Computed values

Formula  Space group  Theory  Result
TaTe5  Cmcm  vdW-DF-cx  formation energy -0.2 eV per atom
orthorhombic perovskite lanthanum yttrium oxide  -  r²SCAN+rVV10  bulk modulus 148 GPa
orthorhombic SrZn₂O₃  Cmc2₁  r²SCAN  computed band gap 2.1 eV
orthorhombic Ga₃SiCN₃  Pmn2₁  r²SCAN, for one domain at 0 K  size of the longitudinal piezoelectric coefficient d along c 1.7 pC/N
La4GeS3  I4/mmm  r²SCAN  shear modulus 44 GPa; Young's modulus 110 GPa
tetragonal Cu₂GaBSe₄  I-4  HSE06  computed least direct gap 2.12 eV; density 5.57 g/cm³; energy above competing phases 9 meV/atom
orthorhombic CoPt₃O₆  Cmmm  r²SCAN+U  free path beyond which half of the heat is carried at 300 K by the Boltzmann equation in r2SCAN+U 107.8 nm; share of the heat-carrying phonons' scattering that is by four-phonon collisions at 300 K by the Boltzmann equation in r2SCAN+U 9.5 %; rise in the lattice thermal conductivity in r2SCAN+U at 300 K with one isotope of each element 0.82 %
trigonal TaNb₃In₂C₂  P3m1  r²SCAN  width of the hyperbolic range of photon energy 0.00 eV; chroma C* 5; lightness L* 74; redness a* 2; yellowness b* -4; least plasma energy over polarisations 3.10 eV